Calculated properties

kappa-gallium(III) oxide by HSE06 hybrid DFT -> calculated VBM–CBM gap 4.28 eV; vs experiment: band gap 4.9 eV (κ)
FeCoNi2B4 [Pm, monoclinic] by RPBE -> N(E) within ~0.2 eV of EF 0.441 states/eV per atom